compound & symmetry & case & method & remark & result \\
\hline
Ti2AlC & P63/mmc & N trapped at a vacancy of Ti, N next to 2 Al and 2 Ti, one Al atom moved from its own site to a site of Ti & r2SCAN+rVV10 on rescaled r2SCAN geometries & not checked against measurements; the lone vacancy reconstructs, with one Al atom moved from its own site to a site of Ti & binding energy of interstitial nitrogen to the vacancy excluding ZPE (positive for attraction) 0.17 eV; vacancy trap binding energy for the nitrogen interstitial (attraction positive, r2SCAN ZPVE included) 0.19 eV \\
4H-silicon carbide & - & Mg atom occupying a Si lattice site adjacent to a Be atom occupying a Si lattice site, 4H polytype, charge 0, spin 1, on the hexagonal site of Si and the hexagonal site of Si, about C1 symmetry, nucleus: C with 3 Si at 1.85 to 1.87 Å and 1 Mg at 2.13 Å, with the most spin, mean of 2 alike & DD-PBE0 on HSE06 geometries & may be spin-contaminated & ¹³C isotropic hyperfine parameter a_iso 15.9 MHz; anisotropic ¹³C HFC A_aniso (A∥ = A_iso + 2A_aniso) 20.5 MHz; spin density integrated over the atom's Voronoi cell 0.437 electrons \\
In-Ga-O in the amorphous phase (In:Ga at. ratio 3:1) & - & Ga atom (bonded to 5 O; 3.91 Å from the defect) at an O vacancy holding one H (charge +1; as H on metal; the missing O was bonded to 4 In; nearest metals In at 1.9 Å, In at 2.3 Å, In at 2.6 Å, In at 2.8 Å and In at 3.3 Å) & DFT-r2SCAN & not checked against measurements; a learned potential made the glass; without the cell's charged background, about 0.2 eV higher per unit of positive charge; with the core hole its sign may differ & initial-state Ga 1s core-level binding energy shift relative to the Ga average in the defect-free film 0.23 eV; initial-state Ga 1s core-level binding energy shift relative to the same atom in the defect-free structure 0.05 eV \\
Pd at the Σ5 (001) twist boundary in body-centred cubic Mo & - & 1 solute atom per 0.99 nm² & DFT-PBEsol & only its sign in r2SCAN was checked against measurements & solute-induced change in the work of separation per solute atom in the Rice-Wang model, lowest-energy site on either fracture surface (negative = embrittling) -0.97 eV \\
bare p(2×2)-reconstructed Si0.5Ge0.5(100) surface with buckled dimers & - & one impact of a neutral 25 eV Ar atom, 0° incidence, targeted 0.1 Å from the center of the widest gap between the uppermost atoms, passing 0.51 Å from Ge at −2.9 Å and 1.52 Å from Ge at −4.3 Å relative to the top, 0 K slab & DFT-r2SCAN & not checked against measurements; one trajectory, not a mean; too near zero to tell its sign & ΔE from the pre-impact slab and free projectile to the relaxed slab and everything that left it, at rest 0.05 eV \\
transfer of one hydrogen atom from SiH3N(CH3)2* to the surface, leaving SiH2N(CH3)2*, on Cl-modified NiSi(111) (Ni/Si-terminated, 6.9 preadsorbed Cl/nm²) & - & A = 1.16 nm² & harmonic transition-state theory on RPBE//rev-vdW-DF2 & the surface itself rearranges; the layer rearranges into a higher form than its reference, and a lower one may exist; may be too fast, as any rise to the separated fragments isn't counted & log10 of the reactive uptake coefficient at 300 °C, excluding site blocking by the layer -21.1 \\
α-quartz silica & - & F interstitial defect adjacent to a Zr atom occupying a Si lattice site, charge 0, spin 1/2, about C1 symmetry, nucleus: Zr with 4 O at 1.91 to 2.16 Å and 1 F at 2.07 Å, part of the defect, 2.16 Å from the atom with the most spin & DD-PBE0 on HSE06 geometries & the sign means little, as η is near 1 & e²qQ/h (⁹¹Zr) -31.1 MHz \\
In-Ga-O in the amorphous phase (In:Ga at. ratio 2:1) & - & O atom (bonded to 2 In and 2 Ga at 1.98 to 2.19 Å), defect-free, melt-quenched sample 4 & HSE06 on r2SCAN geometries & such values missed their lab check; a learned potential made the glass & nuclear quadrupole coupling constant C_Q of ¹⁷O 1.71 MHz \\
gas-phase dissociative ionization e⁻ + BH(tBu)2 → B(tBu)2⁺ + H + 2 e⁻ & - & - & CCSD(T)//ωB97X-D3(BJ) & not checked against measurements & thermodynamic threshold energy at 0 K 9.94 eV \\
RuAl (ruthenium aluminide) & Pm-3m & freestanding [111]-oriented nanowire, 0.44 nm in diameter,, Al3Ru3 per period, 6 atoms in total & PBEsol on rescaled r2SCAN geometries & - & maximum atomic magnetic moment 0.70 Bohr magnetons; net magnetic moment per 6-atom cell (sum of atomic moments) 2.04 Bohr magnetons \\
α-gallium nitride & - & N vacancy adjacent to a Cd atom occupying a Ga lattice site, ground-state structure at each charge state q & DFT-HSE06 & not checked against measurements & formation energy relative to the unstrained crystal at -1.5% hydrostatic volume strain, defect charge 0 51 meV; formation energy relative to the unstrained crystal at +1.5% hydrostatic volume strain, defect charge 0 -62 meV; formation enthalpy change of the defect in charge state 0 with -2% equibiaxial strain in the (001) plane 32 meV; formation enthalpy change of the defect in charge state 0 with +2% equibiaxial strain in the (001) plane -120 meV; ΔE_form (-1% strain, uniaxial stress ∥ [100], q = 0, most stable orientation) 0 meV; ΔE_form (+1% strain, uniaxial stress ∥ [100], q = 0, most stable orientation) -37 meV \\
reactant complex of the gas-phase protolysis Ta(N(CH3)2)5 + N2H4 → Ta(N(CH3)2)4(NH2NH) + HN(CH3)2 & - & spin multiplicity 1 & ωB97X-D3(BJ) & - & ΔS with respect to the free reactants at 298 K and 1 bar -184.5 J/(mol K); net Hirshfeld charge on the first reactant moiety -0.18 e \\